HSE predicts that an Au dopant on a Hf site (AuHf) in baddeleyite-type HfO₂ (remark: a charge may not be stable) has an emission width at 300 K (hole capture at charge -2) of 0.74 eV.

HSE gives a Ce dopant on a Zr site (CeZr) in t-ZrO₂ (remark: not checked against measurements) an emission width at 300 K (hole capture at charge -1) of 0.68 eV.

DD-RSH-CAM predicts that N on Se's site in cristobalite-like GeSe2 in I-42d (remark: a lower state may be missing; this method missed its lab check on levels) has an emission width at 300 K (electron capture at charge 0) of 0.44 eV.

DD-RSH-CAM gives a Gd dopant on a Hf site (GdHf) in orthorhombic ordered Hf₀.₅Zr₀.₅O₂ in Cmmm, orthorhombic (remark: a lower state may be missing; this method missed its lab check on levels) an emission width at 300 K (electron capture at charge 0) of 0.76 eV.

HSE predicts that Fe on Sr's site in cubic SrTiO3 in Pm-3m (remark: this method missed its lab check on levels) has an emission width at 300 K (hole capture at charge 0) of 0.67 eV.

HSE predicts that the W interstitial (Wᵢ) in C-type Dy₂O₃ (remark: a lower state may be missing; this method missed its lab check on levels) has an emission width at 300 K (hole capture at charge +2) of 0.58 eV.

HSE predicts that a Re dopant on a Zn site (ReZn) in rhombohedral ZnInGaO₄ in R3m, rhombohedral has an emission width at 300 K (electron capture at charge +4) of 0.69 eV.

DD-RSH-CAM predicts that a Cl dopant on a N site (ClN) in hexagonal BN (remark: a charge may not be stable) has an emission width at 300 K (electron capture at charge +1) of 0.81 eV.